Calculated properties

Within DFT (r2SCAN), TlSb2O4Br (P4/mmm) is found to have a formation energy from the elements of -1.18 eV/atom.
Within optB86b-vdW, HfSnSSe3 (Cm) (remark: doubtful: it includes the strain energy of another functional's geometry) is found to have a formation energy from the elements of -0.94 eV/atom.
Within hybrid DFT (HSE06), Rb2ZrBr6 (Fm-3m) (in the Rb2ZrCl6 lattice) is found to have a computed minimum direct band gap of 3.738 eV.
Ca3MgN (Pm-3m) (in the Sr3MgN lattice) was studied in r²SCAN+D3(BJ), where its density of states within about 0.2 eV of the Fermi energy equals 0.639 states/eV per atom.
Within DFT (PBEsol), Ba2GeTe4 (P21/m) is found to have a cell volume per atom of 36.5 Å³/atom.
Within DFT (PBEsol), HfSe2 (P21/c) (remark: doubtful) is found to have an average high-frequency dielectric constant of 14.92 and an orientationally averaged refractive index in the long-wavelength limit of 3.863. In the lab, HfSe2 (CdI2 type, P-3m1) shows an electronic permittivity of 8.05 (in the basal plane, 298 K, infrared reflectance). In the lab, HfSe2 (P-3m1) shows a refractive index of 2.84.
GaAl2N3 (Cmc21) was studied in PET-OMAD-S (machine-learned potential), where its lattice thermal conductivity (κxx + κyy + κzz)/3 at room temperature equals 95.60 W m-1 K-1 and its mean phonon thermal conductivity κph at room temperature, excluding phonon-isotope scattering equals 99.19 W m-1 K-1.
Within DFT (r2SCAN), Hf2NbRh6Zn3 (Immm) (-2.25% uniaxial deformation along [010], cell otherwise fixed) is found to have a wavenumber of the lowest-lying optical phonon at the Brillouin zone centre (negative if imaginary) of 74.75 1/cm.
Within N12, Ba3Mg3SbAs2H3 (R3) (remark: doubtful: it includes the strain energy of another functional's geometry) is found to have a ΔE_mix vs. P3m1 BaMgAsH and P3m1 BaMgSbH of 3.929 meV per atom.
TaIrCu2 (I4/mmm) was studied in PET-MAD-S 1.6 (machine-learned potential), where its wavenumber of the lowest-lying optical phonon at the Brillouin zone centre (negative if imaginary) equals 119.6 1/cm.
Pb4SnSe2Te3 (R3m) (-4.5% biaxial strain in the (0001) plane) was studied in DFT (r2SCAN), where its computed bandgap equals 0.00 eV.
Zn2SnGeN4 (I-4) was studied in PET-MAD-S 1.6 (machine-learned potential), where its Hill shear modulus equals 83.80 GPa, its VRH Young's modulus equals 214.3 GPa, its elastic tensor component C11 equals 221.1 GPa, its elastic tensor component C12 equals 126.6 GPa, its elastic tensor component C13 equals 131.6 GPa and its elastic tensor component C33 equals 229.1 GPa.
Within BLYP, CaLa2Au (R-3m) (remark: doubtful: it includes the strain energy of another functional's geometry) is found to have a formation energy from the elements of -0.30 eV/atom.
Within DFT (PBEsol), CaMg2Pt2 (I4/mmm) is found to have a cell volume per atom of 20.2 Å³/atom.
TaV2C (Cmcm) was studied in AM05, where its density of states within about 0.2 eV of the Fermi energy equals 0.444 states/eV per atom.
Within DFT-LDA, BaZnGa2Si (I-4m2) is found to have a cell volume per atom of 20.4 Å³/atom.
Cd3ZnTe4 (P3m1) was studied in PET-OMat-S (machine-learned potential) (remark: without LO-TO splitting), where its highest optical phonon frequency at Γ equals 169 1/cm.
Within r²SCAN+D3(BJ), CsRbK2OI2 (I4mm) is found to have a static dielectric constant κ of 6.1.
Within DFT (PBEsol), ZnSiPSb (Cc) (-0.75% (001) biaxial strain) (remark: doubtful) is found to have an average high-frequency dielectric constant of 14.34 and an orientationally averaged refractive index in the long-wavelength limit of 3.787.
Within DFT (PBEsol), AlAsO4 (Cmcm) is found to have a bulk modulus B of 110 GPa. In the lab, AlAsO4 (trigonal, P3121) shows a bulk modulus of 36 GPa.
FeRh5 (P2/m) was studied in PET-OMat-S (machine-learned potential), where its ω_max(Γ) of the simulation cell equals 260.6 1/cm.
HfAuNiZn (F-43m) was studied in SCAN, where its density of states within about 0.2 eV of the Fermi energy equals 0.552 states/eV per atom and its average Fermi velocity equals 5.501 10⁵ m/s.
Ga4B3As7 (R3m) was studied in hybrid DFT (HSE06) (remark: doubtful: it includes the strain energy of another functional's geometry), where its formation energy from the elements equals -0.08 eV/atom.
Cs2Ga2As2O (C2/m) (+2.25% shear strain between [100] and [010]) was studied in hybrid DFT (HSE06), where its average nearest-neighbor distance equals 2.443 Å, its min. Ga–1NN distance equals 1.872 Å and its first-shell Ga bond distance (max.) equals 1.872 Å.
Within DFT (r2SCAN), Hf3MoZr2C2N4 (Amm2) is found to have an average bond length from Mo to its 6 closest atoms of 2.291 Å.
Sn3Si4C3 (R3m) (+1% (0001) biaxial strain) was studied in r²SCAN+SOC, where its mean biaxial stress (tension positive) equals 1.755 GPa.
Within DFT (PBEsol), Ga3AlPAs3 (Amm2) (+1.5% (001) biaxial strain) is found to have a computed bandgap of 0.69 eV.
scheelite-type CaMoO4 (under biaxial strain of +3% in the (110) plane, other dimensions fixed) was studied in DFT (r2SCAN), where its average nearest-neighbor distance equals 1.897 Å, its min. Mo–1NN distance equals 1.779 Å and its first-shell Mo bond distance (max.) equals 1.782 Å.
Within DFT (r2SCAN), Os2O5 (C2/m) is found to have a computed bandgap of 0.00 eV.
Within hybrid DFT (HSE06), cubic perovskite BaSiO3 (Pm-3m) is found to have a theoretical density of 6.590 g/cm³, an average nearest-neighbor distance of 2.044 Å, an a of 3.775 Å and an avg. NN distance at the Ba site (12 neighbors) of 2.669 Å. In the lab, BaSiO3 (orthorhombic, P212121) shows a density of 4.399 g/cm³ (298 K).
Within mTASK, Rb2AuAgTe2 (C2/m) (in the Rb2AuAgSe2 lattice) is found to have a computed minimum direct band gap of 2.708 eV.
Within MACE-MPA-0+D3(BJ) (machine-learned potential), AgAlSnTe4 (I-4) is found to have a cell volume per atom of 32.5 Å³/atom.